Calculated properties

At the DFT (PBE) level, substitutional lead on the aluminum site in SrLaAlO₄ in No. 107 (on 1 of 5 sublattice sites) (remark: doubtful: it includes the strain energy of another functional's geometry) shows a substitution energy of 8.4 eV.
According to r2SCAN meta-GGA, substitutional indium on the germanium site (next to 1 Co, 6 Ge and 3 Ru) in RuCoNiGe₆ in No. 156 (on 1 of 24 sublattice sites) (remark: doubtful: it includes the strain energy of another functional's geometry) has a substitution energy of -0.5 eV.
At the DFT (PBE) level, substitutional bismuth on the titanium site in TiSnSe₄ in No. 156 (on 1 of 4 sublattice sites) (remark: doubtful: it includes the strain energy of another functional's geometry) shows a substitution energy of 2.6 eV.
According to r2SCAN meta-GGA, substitutional tantalum on the tungsten site in WMoS₃Se in No. 156 (on 1 of 4 sublattice sites) (remark: doubtful: it includes the strain energy of another functional's geometry) has a substitution energy of -1.0 eV.
At the PET-OMAD-S (machine-learned potential) level, substitutional titanium on the niobium site in hexagonal NbB₂ (+1.2% biaxial strain in the (0001) plane, 1/8 doping) shows a substitution energy of -1.1 eV.
At the SevenNet-0 (machine-learned potential) level, Pt substituting for Fe in Ni3Fe in I4/mmm (1 in 8) shows a substitution energy of 0.4 eV.
According to PET-OMat-S (machine-learned potential), Zr substituting for Hf in C15 HfW2 in Fd-3m (1 in 8) has a substitution energy of 0.0 eV.
At the DFT (PBE) level, substitutional sodium on the hafnium site in TiHfCN in No. 160 (on 1 of 7 sublattice sites) (remark: doubtful) shows a substitution energy of 4.0 eV.
According to PET-OMat-S (machine-learned potential), substitutional gallium on the silicon site (next to 3 Ge, 2 Si and 5 W) in W₂GeSi₃ in No. 43 (on 1 of 12 sublattice sites) has a substitution energy of 0.5 eV.
At the DFT (PBEsol) level, substitutional indium on the zinc site (site 2 of 3) in MgZnO₂ in No. 8 (on 1 of 9 sublattice sites) shows a substitution energy of 1.0 eV.
According to r2SCAN meta-GGA, Hf substituting for Ta in Li2TaNbS6 in Pmc21 (1 in 4) (remark: doubtful: it includes the strain energy of another functional's geometry) has a substitution energy of -0.5 eV.
At the MACE-MPA-0 (machine-learned potential) level, substitutional silicon on the nitrogen site (site 1 of 2) in YSc₂N₃ in No. 12 (on 1 of 15 sublattice sites) shows a substitution energy of 5.3 eV.
According to PET-OMat-S (machine-learned potential), substitutional sodium on the strontium site in BaSrGa₃Al in No. 156 (on 1 of 4 sublattice sites) has a substitution energy of 1.3 eV.
According to PBE+D3(BJ), substitutional tellurium on the iodine site (site 1 of 2) in 4H-CdI₂ (on 1 of 16 sublattice sites) has a substitution energy of 2.0 eV.
At the AM05 level, substitutional phosphorus on the selenium site in HgSe in No. 160 (-1.2% biaxial strain in the (111) plane, 1/16 doping) shows a substitution energy of 0.9 eV.
According to PW91, substitutional lead on the germanium site (site 2 of 7) in SiGe in No. 8 (on 1 of 21 sublattice sites) (remark: doubtful: it includes the strain energy of another functional's geometry) has a substitution energy of 1.3 eV.
According to TPSS, substitutional mercury on the indium site (site 6 of 6) in In₆P₅Sb in No. 6 (on 1 of 12 sublattice sites) (remark: doubtful: it includes the strain energy of another functional's geometry) has a substitution energy of 1.2 eV.
At the DFT (PBEsol) level, substitutional carbon on the boron site (site 1 of 2) in GaB₂As₃ in No. 156 (on 1 of 8 sublattice sites) shows a substitution energy of 2.7 eV.
According to DFT (PBEsol), substitutional phosphorus on the carbon site (site 2 of 2) in 4H-SiC in No. 186 (on 1 of 16 sublattice sites) (remark: doubtful) has a substitution energy of 2.6 eV.
At the BLYP level, substitutional titanium on the aluminum site (next to 1 Ag and 11 Al) in AgAl₅ in No. 10 (on 1 of 30 sublattice sites) (remark: doubtful: it includes the strain energy of another functional's geometry) shows a substitution energy of -0.8 eV.
At the PET-OMat-S+D3(BJ) (machine-learned potential) level, substitutional copper on the zinc site (site 2 of 5) in MgZn₅S₃Te₃ in No. 6 (on 1 of 10 sublattice sites) shows a substitution energy of 1.0 eV.
According to DFT-LDA, substitutional bismuth on the molybdenum site in 2H-MoSe₂ in No. 194 (+3% biaxial strain in the (0001) plane, 1/8 doping) (remark: doubtful: it includes the strain energy of another functional's geometry) has a substitution energy of 4.5 eV.
According to WC, substitutional mercury on the cadmium site (site 2 of 2) in CdAlGaS₄ in No. 3 (on 1 of 4 sublattice sites) (remark: doubtful: it includes the strain energy of another functional's geometry) has a substitution energy of 0.6 eV.
According to DFT (PBEsol), substitutional selenium on the phosphorus site in Al₂AsP in No. 115 (on 1 of 8 sublattice sites) (remark: doubtful) has a substitution energy of 0.5 eV.
According to MACE-MPA-0 (machine-learned potential), substitutional cadmium on the indium site in InGa₂AlO₆ in No. 146 (on 1 of 4 sublattice sites) has a substitution energy of 1.9 eV.
According to r2SCAN meta-GGA, substitutional sulfur on the nitrogen site (site 2 of 4) in YAl₃N₄ in No. 156 (on 1 of 16 sublattice sites) (remark: doubtful: it includes the strain energy of another functional's geometry) has a substitution energy of 2.6 eV.
According to PBE+D3(BJ), As substituting for Te (site 2 of 3) in Pt4S2Se3Te3 in P3m1 (1 in 9) has a substitution energy of -0.2 eV.
According to PET-OMat-S (machine-learned potential), Pd substituting for Pt in NaPt3B in P6/mmm (1 in 18) has a substitution energy of 0.2 eV.
According to DFT (PBEsol), Si substituting for Ga (site 2 of 2) in Ga2NbSbO8 in Cm (1 in 8) has a substitution energy of -1.2 eV.
According to r2SCAN meta-GGA, substitutional tin on the tungsten site in NbWCN in No. 156 (on 1 of 9 sublattice sites) (remark: doubtful: it includes the strain energy of another functional's geometry) has a substitution energy of 5.1 eV.
At the r2SCAN meta-GGA level, a substitutional gold atom in Ag (on 1 of 27 sublattice sites) shows a substitution energy of -0.2 eV.
At the AM05 level, substitutional antimony on the silicon site (site 5 of 5) in CSi₅ in No. 187 (on 1 of 30 sublattice sites) (remark: doubtful: it includes the strain energy of another functional's geometry) shows a substitution energy of 1.4 eV.